Computed values

According to RPA+rSE@PBEsol//r2SCAN+rVV10, H2S/Ge(100)-(2×1) with OH and H on opposite ends of each dimer and every OH on the same side of the row (coverage 0.78 × 10¹⁴ cm⁻², molecular state) (remark: not checked against measurements) has a binding energy to the surface (negative if bound) of -0.46 eV.